Crystal, Symmetry, System, Theory, Result
CsCuO (cesium copper oxide), "Cmcm, No. 63", -, r²SCAN, electronic part of the relative permittivity (ε_el) 3.81; min ω_opt(Γ) 38 cm-1; maximum phonon frequency ω_max at Γ (with NAC) 646 cm-1; lowest polar phonon frequency 38 cm-1; Δn(0) 1.687
HgAu3I3 (mercury gold iodide), "C2/m, No. 12", -, HSE, calculated band gap E_g 0.92 eV
BaFeF4 (barium iron fluoride), "Cmc2_1, No. 36", -, "r2SCAN+rVV10, with HSE06's ε∞", "highest piezoelectric coupling k² for thickness-longitudinal vibration 0.5 %; maximum piezoelectric voltage constant g_33 29.6 mV m/N; maximum energy harvesting figure of merit e31,f²/ε 1.8 GPa; maximum thickness-shear electromechanical coupling coefficient k² 3.8 %"
hexagonal Laves phase Fe2Hf, -, -, r2SCAN+DMFT at 600 K with a fixed double counting, relative change in ρ at one-tenth of the assumed scattering rate 22 %; electronic thermal conductivity κ_e in the paramagnetic state at 600 K from DMFT 12.1 W/m-K
As3BIn2O12, "P6_3/m, No. 176", -, r2SCANh, calculated lowest direct bandgap 4.70 eV; mass density 4.45 g cm⁻³; formation energy ΔE_cp relative to the most competing phases 14 meV per atom
CuHgMn2O6 (copper mercury manganese oxide), "C2/m, No. 12", -, r2SCAN+U, calculated band gap E_g 1.92 eV
GeLi2MgTe4, "I-42m, No. 121", -, r²SCAN, calculated E_P at the smallest direct gap 0.00 eV
RbCuO2 (rubidium copper oxide), "Cmcm, No. 63", -, r2SCANh, electronic part of the relative permittivity (ε_el) 3.44; min ω_opt(Γ) 71 cm-1; maximum phonon frequency ω_max at Γ (with NAC) 739 cm-1
GaO4Sb, "P2_1/c, No. 14", -, r²SCAN, modulus of elasticity in shear 108 GPa; elastic modulus (E) 276 GPa
BN2Zr4, "C2/m, No. 12", -, r²SCAN, volume 14.8 Å3/atom
BCr3O6, "Pnma, No. 62", temperature: 300, GGA-PBEsol, PBEsol-BTE ratio of four-phonon to total scattering for heat-transporting modes at T = 300 K 4.8 %; MFP above which phonons contribute half of κ_L at 300 K from the Boltzmann transport equation with PBEsol 129.9 nm
ilmenite-type CuO3V, "R-3, No. 148", (0001) face, r2SCAN+U, ionization energy 5.26 eV